Simulation summary

[PBEsol ΔSCF on r2SCAN+rVV10 geometries] clean Ge(100)-p(2×2) with buckled dimers, C atom (bonded to H, 2 C and Ru; C-C 1.44 to 1.49 Å, C-Ru 2.22 Å; one of 2 alike) of intact adsorbed Ru(EtCp)2, surface coverage 0.78 nm⁻² (remark: not checked against measurements; partly dissociated, with a bond stretched by over 18%): core-level C 1s binding-energy shift (relative to C bonded to H, 2 C and Ru in gaseous Ru(EtCp)2, the higher in binding energy of 2 such) = -0.99 eV
[PBEsol ΔSCF on r2SCAN+rVV10 geometries] amorphous Al2O3 surface at a coverage of 7.2 OH per nm², C atom (bonded to H and 2 C; one of 5 alike) of intact adsorbed benzaldehyde, surface coverage 0.90 nm⁻² (remark: not checked against measurements; one small patch, and a learned potential made the glass; the surface is metastable, as it has a lower form; less sure, as electrons probably drifted into a level that the hole pulls down): core-level C 1s binding-energy shift (relative to C bonded to H and 2 C in gaseous benzaldehyde, a mean over 5 such atoms) = -0.18 eV
[PBEsol ΔSCF on r2SCAN+rVV10 geometries] bare m-HfO2(-111) surface, C atom (bonded to 3 H and N; C-N 1.46 Å) of intact adsorbed Hf(NMe2)4, surface coverage 0.76 nm⁻² (remark: not checked against measurements): core-level C 1s binding-energy shift (relative to C bonded to 3 H and N in gaseous Hf(NMe2)4, a mean over 8 such atoms) = -0.13 eV
[PBEsol ΔSCF on r2SCAN+rVV10 geometries] clean Ir(111) surface, C atom (in C10H9Co2O4; bonded to 2 C and 2 Co) of reacted dicobalt hexacarbonyl tert-butylacetylene (split into C10H9Co2O4 (on Ir), 2 × CO (on Ir) and H (on Ir)), surface coverage 0.63 nm⁻² (remark: not checked against measurements; other products may be lower): core-level C 1s binding-energy shift (relative to C bonded to 2 C and 2 Co in gaseous CCTBA, after adding the adsorbate-free surface's work function) = -1.22 eV
[HSE06 ΔSCF on r2SCAN+rVV10 geometries] β-Si3N4(0001) with 6.0 NH2 and 6.0 NH per nm², C atom (in a molecule with no bond to the surface; bonded to H, 2 C and Hf; one of 10 alike) of intact adsorbed HfCp2Cl2, coverage 0.67 per nm² (remark: not checked against measurements): core-level C 1s binding-energy shift (relative to C bonded to H, 2 C and Hf in gaseous HfCp2Cl2) = -1.41 eV
[PBEsol ΔSCF on r2SCAN+rVV10 geometries] OH-terminated m-ZrO2(-111) (4.5 bridging OH nm⁻²), C atom (bonded to 2 H, C and Ru) of intact adsorbed RuCpEt(CO)2, surface coverage 0.75 nm⁻² (remark: not checked against measurements): core-level C 1s binding-energy shift (relative to C bonded to 2 H, C and Ru in gaseous RuCpEt(CO)2) = -0.19 eV
[r2SCAN ΔSCF on r2SCAN+rVV10 geometries] amorphous Ta2O5 surface at a coverage of 4.7 OH per nm², C atom (bonded to 3 H and O) of intact adsorbed MeOH, surface coverage 0.79 nm⁻² (remark: not checked against measurements; one small patch, and a learned potential made the glass; the surface is metastable, as it has a lower form): core-level C 1s binding-energy shift (relative to C bonded to 3 H and O in gaseous MeOH) = -0.89 eV, initial-state part of the C 1s shift (relative to C bonded to 3 H and O in gaseous MeOH) = 0.56 eV, final-state (screening) part of the C 1s shift (relative to C bonded to 3 H and O in gaseous MeOH) = -1.45 eV
[PBEsol ΔSCF on r2SCAN+rVV10 geometries] bare C54-TiSi2(001), C atom (bonded to 3 H and C; 2.7 Å above the adsorbate-free surface's top heavy atom) of intact adsorbed W(NtBu)2(NMe2)2, coverage 0.64 per nm² (remark: not checked against measurements; the thin slab distorts; the surface is metastable, as it has a lower form; partly dissociated, with a bond stretched by over 18%; a bond of the surface opens): core-level C 1s binding-energy shift (relative to C bonded to 3 H and C in gaseous W(NtBu)2(NMe2)2, after adding the adsorbate-free surface's work function) = -1.12 eV